compound & space group & case & method & remark & result \\
\hline
CoNi$_{13}$Ge$_{2}$ & P$\bar{6}$m2 & - & HSE06 & doubtful: the run may have ended in a false, metastable or unconverged electronic or spin state & average DOS within approximately ±0.4 eV of the Fermi level 0.261 states/eV per atom; degree of spin polarisation around E$_{F}$ -18.48 % \\
Zr$_{4}$GaSi & I422 & In replacing Ga (InGa), 1 in 4 & MACE-MPA-0 (machine-learned potential) & - & substitutional energy 1.36 eV \\
YInIr$_{2}$O$_{7}$ & Imma & - & HSE06 & - & calculated VBM–CBM gap 0.00 eV \\
aluminium phosphide (001) surface & P4$_{2}$/mnm & 11.7 Å film & WC & - & VBM depth below vacuum 5.60 eV \\